{"formula": "Nb3Ru4Ga", "sg": "R-3m", "case": "neutral Nb vacancy (14-fold site), 32-atom cell", "xc": "DFT-HSE06", "density of states within about 0.4 eV of the Fermi level [states/eV per atom]": 0.342}
{"formula": "VFe3", "sg": "Fmmm", "xc": "optB88-vdW", "remark": "doubtful", "density of states within about 0.4 eV of the Fermi level [states/eV per atom]": 0.964, "spin polarisation near the Fermi level [%]": -34.98, "largest spin moment on one atom [μB]": 2.057}
{"formula": "Sr4Mg3", "sg": "Cmmm", "case": "Li on the Mg site, 1 out of 12", "xc": "DFT-PBEsol", "density of states within about 0.4 eV of the Fermi level [states/eV per atom]": 1.076}
{"formula": "Ti4Co7Ge6", "sg": "Im-3m", "xc": "MVS", "density of states within about 0.4 eV of the Fermi level [states/eV per atom]": 0.722}
{"formula": "Y2Fe3Al", "sg": "R-3m", "case": "neutral O interstitial, 24-atom cell", "xc": "HSE12", "density of states within about 0.4 eV of the Fermi level [states/eV per atom]": 0.367, "spin polarisation near the Fermi level [%]": 4.14, "net spin moment of the cell [μB]": 30.17, "largest spin moment on one atom [μB]": 3.199}
{"formula": "ordered Si0.5Sn0.375Ge0.125", "sg": "P-43m", "case": "As on the Ge site, 1 out of 4", "xc": "revTPSS", "density of states within about 0.4 eV of the Fermi level [states/eV per atom]": 0.173}
{"formula": "Mg3TiRh4", "sg": "P4/mmm", "case": "Au substituting for Rh, 1 in 16", "xc": "BEEF-vdW", "density of states within about 0.4 eV of the Fermi level [states/eV per atom]": 0.351}
{"formula": "B2 PdAl", "case": "Na on the Pd site, 1 out of 16", "xc": "MS-PBEl", "density of states within about 0.4 eV of the Fermi level [states/eV per atom]": 0.324}
{"formula": "NbWMo2Si8", "sg": "I4/mmm", "case": "neutral W-on-Mo antisite, 24-atom cell", "xc": "r2SCAN-L", "density of states within about 0.4 eV of the Fermi level [states/eV per atom]": 0.233}
{"formula": "CoAg", "sg": "P-3m1", "xc": "DFT (LDA)", "density of states within about 0.4 eV of the Fermi level [states/eV per atom]": 1.007, "spin polarisation near the Fermi level [%]": -67.47, "largest spin moment on one atom [μB]": 1.730}
{"formula": "TiCoNi4Al4", "sg": "P1", "case": "neutral Ti antisite on the Al site (next to 2 Co and 6 Ni), 30-atom simulation cell", "xc": "DFT-PBEsol", "density of states within about 0.4 eV of the Fermi level [states/eV per atom]": 0.570}
{"formula": "Y2AuZn3Ga4", "sg": "P-4m2", "xc": "DFT-r2SCAN", "density of states within about 0.4 eV of the Fermi level [states/eV per atom]": 0.297}
{"formula": "Ag2IrF6", "sg": "P-31m", "case": "Co on the Ag site, 1 out of 6", "xc": "DFT-HSE06", "density of states within about 0.4 eV of the Fermi level [states/eV per atom]": 0.149, "spin polarisation near the Fermi level [%]": -100, "net spin moment of the cell [μB]": 5, "largest spin moment on one atom [μB]": 2.759}
{"formula": "Sr2Ag4SbAs3", "sg": "P-4m2", "case": "neutral As vacancy (8-fold site), 30-atom cell", "xc": "OFR2", "density of states within about 0.4 eV of the Fermi level [states/eV per atom]": 0.247}
{"formula": "Mo3RuN4", "sg": "P-6m2", "case": "Nb on the Mo site (site 1 of 4), 5.56% Nb doping", "xc": "DFT-PBEsol", "remark": "doubtful: the cells may differ in a second way, such as a distortion that only some of them made, so their differences needn't come from the stated change", "density of states within about 0.4 eV of the Fermi level [states/eV per atom]": 0.539}
{"formula": "Ca5AuZn4", "sg": "P4/mmm", "case": "Sr on the Ca site (site 2 of 3), 20% Sr doping", "xc": "vdW-DF-C09", "density of states within about 0.4 eV of the Fermi level [states/eV per atom]": 0.666}